Computed values

TASK on r2SCAN+rVV10 geometries run on short-circuited CoSi2(001)/Hf0.5Zr0.5O2(001)/CoSi2(001) capacitor with a ferroelectric Pca2_1 film and Si-terminated electrodes, 8 cation planes thick, ordered alloy, fluorite-type CoSi2 strained to fit the film, abrupt single-domain model, polarization counted from cubic fluorite, with 1/2 H added for each outermost cation at its top interface, polarized toward the top interface (remark: the same calculation in HSE06 missed its lab check; the electrode is strained by up to 5.1%) finished: electron barrier (interface that the polarization points away from) = 1.80 eV, electron barrier (interface that the polarization points toward) = 1.25 eV, hole barrier (interface that the polarization points away from) = 3.52 eV, hole barrier (interface that the polarization points toward) = 4.07 eV
LDA on r2SCAN+rVV10 geometries run on shorted ferroelectric capacitor of (001)-oriented HfO2 (space group Pca2_1) with LaO-terminated LaNiO3(001) electrodes, 8 cation monolayers, strained cubic perovskite LaNiO3 fitted to the film, sharp single-domain model, polarization zero in cubic fluorite (remark: the same calculation in HSE06 missed its lab check; the electrode is strained by up to 6.6%; an electrode reconstructed) finished: electron barrier (interface that the polarization points away from) = 2.97 eV, electron barrier (interface that the polarization points toward) = 2.63 eV, hole barrier (interface that the polarization points away from) = 1.29 eV, hole barrier (interface that the polarization points toward) = 1.63 eV
HSE06 band edges on the r2SCAN+rVV10 line-up run on zero-bias junction of FE Hf0.5Zr0.5O2(001) (Pca2_1) with Ta-terminated TaN(111) on both sides, 8 cation planes across the film, ordered alloy, misfit taken up by straining the rock-salt TaN, abrupt single-domain approximation, P measured from cubic fluorite, 1/2 N inserted per terminal cation at the top interface, downward polarization (remark: this method missed its lab check; an electrode reconstructed) finished: electron barrier (interface that the polarization points away from) = 1.47 eV, electron barrier (interface that the polarization points toward) = 2.26 eV, hole barrier (interface that the polarization points away from) = 4.31 eV, hole barrier (interface that the polarization points toward) = 3.52 eV
RPBE on r2SCAN+rVV10 geometries run on zero-bias junction of FE Hf0.5Zr0.5O2(001) (Pca2_1) with Ti-terminated TiN(111) on both sides, 8 cation planes thick, ordered alloy, rock-salt TiN strained to fit the film, abrupt single-domain model, polarization counted from cubic fluorite, with Nb in place of all the outermost cations and 1/2 O added for each outermost cation at its top interface, polarized toward the top interface (remark: the same calculation in HSE06 missed its lab check) finished: electron barrier (interface that the polarization points away from) = 0.86 eV, electron barrier (interface that the polarization points toward) = 1.20 eV, hole barrier (interface that the polarization points away from) = 3.30 eV, hole barrier (interface that the polarization points toward) = 2.97 eV
PBEsol on r2SCAN+rVV10 geometries run on shorted metal/ferroelectric/metal capacitor with a tetragonal BaTiO3 (001) film (space group P4mm) between a SrO-ended SrRuO3(001) bottom contact and an Au(001) top contact, TiO2-ended film 17 cation planes thick, cubic perovskite SrRuO3 and fcc Au in-plane matched to the film, abrupt single-domain, polarization pointing down (remark: the same calculation in HSE06 missed its lab check; sensitive to the k-mesh; a band edge is near the Fermi level in r2SCAN+rVV10, so carriers may spill into the film) finished: electron barrier (interface that the polarization points away from) = 0.09 eV, electron barrier (interface that the polarization points toward) = 0.00 eV, hole barrier (interface that the polarization points away from) = 1.74 eV, hole barrier (interface that the polarization points toward) = 1.83 eV
RPBE on r2SCAN+rVV10 geometries run on ferroelectric o-phase (Pca21) Hf0.5Zr0.5O2 (111) layer between two grounded Ru (0001) contacts, 6 cation planes thick, ordered alloy, hcp Ru strained to fit the film, abrupt single-domain model, polarization counted from cubic fluorite, with Ge in place of all the outermost cations at its top interface, polarized toward the top interface (remark: the same calculation in HSE06 missed its lab check; the film became distorted at an interface) finished: electron barrier (interface that the polarization points away from) = 1.63 eV, electron barrier (interface that the polarization points toward) = 2.07 eV, hole barrier (interface that the polarization points away from) = 2.49 eV, hole barrier (interface that the polarization points toward) = 2.05 eV
PBEsol with a finer k-mesh on r2SCAN+rVV10 geometries run on a shorted capacitor of polar (Pca21) Hf0.5Zr0.5O2 (001) on Ti-ended TiN(111) and under Ta(110), 8 cation planes thick, ordered alloy, rock-salt TiN and bcc Ta strained to fit the film, abrupt single-domain model, polarization counted from cubic fluorite, polarized toward the top interface (remark: the same calculation in HSE06 missed its lab check) finished: electron barrier (interface that the polarization points away from) = 0.81 eV, electron barrier (interface that the polarization points toward) = 1.47 eV, hole barrier (interface that the polarization points away from) = 3.25 eV, hole barrier (interface that the polarization points toward) = 2.59 eV
PBEsol with a finer k-mesh on r2SCAN+rVV10 geometries run on T-phase (P4mm) PbZr0.5Ti0.5O3 (001) layer between two grounded Ir (001) contacts, 17 cation layers thick, (Zr,Ti)O2-terminated, ordered alloy, fcc Ir electrodes strained to the film, abrupt single-domain model (remark: the same calculation in HSE06 missed its lab check; carriers spilled into the film in r2SCAN+rVV10, so barriers and fields reflect a pinned band edge, not the interface) finished: electron barrier (interface that the polarization points away from) = 0.96 eV, electron barrier (interface that the polarization points toward) = -0.10 eV, hole barrier (interface that the polarization points away from) = 1.46 eV, hole barrier (interface that the polarization points toward) = 2.51 eV